Calculated properties

Formula	System	Functional	Remark	Result
amorphous-phase In2O3	In atom (bonded to 6 O; 2.73 Å from the defect) (the lower in coupling of 2 such) at interstitial H (charge -1; as a hydroxyl; nearest metals In at 2.6 Å, In at 2.7 Å, In at 2.7 Å, In at 2.7 Å and In at 2.9 Å)	HSE06 on r2SCAN geometries	such values missed their lab check, which had only other elements; a learned potential made the glass; it may ionize in a larger cell; metals trap two of the electrons, and in HSE06 such forms are almost never as stable as charge +1	¹¹⁵In quadrupole coupling C_Q (eQV_zz/h) 140 MHz
amorphous In-Zn oxide (In:Zn = 5:1)	In atom (bonded to 6 O; 3.91 Å from the defect) at an O vacancy holding one H (charge -1; as H on metal; the missing O was bonded to 3 In; nearest metals In at 1.8 Å, In at 2.1 Å, In at 2.4 Å, In at 3.4 Å and In at 3.6 Å)	HSE06 on r2SCAN geometries	such values missed their lab check, which had only other elements; a learned potential made the glass; it may ionize in a larger cell; metals trap two of the electrons, and in HSE06 such forms are almost never as stable as charge +1; the sign means little, as η is near 1	¹¹⁵In quadrupole coupling C_Q (eQV_zz/h) -161 MHz
amorphous In-Ga-Zn-O (In:Ga:Zn = 3:1:1)	In atom (bonded to 5 O; 2.93 Å from the defect) at an O vacancy (charge +2; the missing O was bonded to 3 In and 1 Zn; nearest metals In at 2.5 Å, In at 2.6 Å, Zn at 2.7 Å, In at 2.9 Å and In at 3.4 Å)	r2SCAN meta-GGA	such values missed their lab check, which had only other elements; a learned potential made the glass	¹¹⁵In quadrupole coupling C_Q (eQV_zz/h) 377 MHz; electric field gradient asymmetry parameter 0.31
amorphous In-Ga oxide (In:Ga = 2:1)	In atom (bonded to 5 O; 3.74 Å from the defect) at an O vacancy (charge +2; the missing O was bonded to 4 In; nearest metals In at 2.2 Å, In at 2.3 Å, In at 2.3 Å, In at 2.5 Å and In at 3.6 Å)	r2SCAN meta-GGA	such values missed their lab check, which had only other elements; a learned potential made the glass	¹¹⁵In quadrupole coupling C_Q (eQV_zz/h) 127 MHz; electric field gradient asymmetry parameter 0.75
a-In-Ga-O (cation ratio In:Ga = 3:1)	In atom (bonded to 5 O; 2.75 Å from the defect) at interstitial H (charge +1; as a hydroxyl; nearest metals Ga at 2.4 Å, In at 2.6 Å, In at 2.7 Å, In at 2.8 Å and In at 3.1 Å)	LAK on r2SCAN geometries	such values missed their lab check, which had only other elements; a learned potential made the glass	¹¹⁵In quadrupole coupling C_Q (eQV_zz/h) 235 MHz
a-In-Zn-O (cation ratio In:Zn = 1:3)	In atom (with a share of the trapped electrons; neighbours O at 2.09, 2.13, 2.16 and 2.63 Å; nearest metal Zn at 2.65 Å; 3.57 Å from the defect) at interstitial H (charge -1; as a hydroxyl; nearest metals Zn at 2.3 Å, Zn at 2.4 Å, Zn at 2.5 Å, Zn at 2.5 Å and Zn at 2.5 Å)	HSE06 on r2SCAN geometries	such values missed their lab check, which had only other elements; a learned potential made the glass; it may ionize in a larger cell; metals trap two of the electrons, and in HSE06 such forms are almost never as stable as charge +1	¹¹⁵In quadrupole coupling C_Q (eQV_zz/h) -161 MHz; electric field gradient asymmetry parameter 0.66
amorphous In-Zn oxide (In:Zn = 1:2)	In atom (bonded to 5 O; 3.53 Å from the defect) at an O vacancy holding one H (charge +1; as H on metal; the missing O was bonded to 5 Zn; nearest metals Zn at 1.9 Å, Zn at 2.0 Å, Zn at 2.1 Å, Zn at 2.4 Å and Zn at 2.5 Å)	r2SCAN meta-GGA	such values missed their lab check, which had only other elements; a learned potential made the glass	¹¹⁵In quadrupole coupling C_Q (eQV_zz/h) -111 MHz; electric field gradient asymmetry parameter 0.07
amorphous In-Zn oxide (In:Zn = 2:1)	In atom (bonded to 5 O at 2.11 to 2.23 Å), defect-free, quenched sample 3	HSE06 on r2SCAN geometries	such values missed their lab check, which had only other elements; a learned potential made the glass	¹¹⁵In quadrupole coupling C_Q (eQV_zz/h) 278 MHz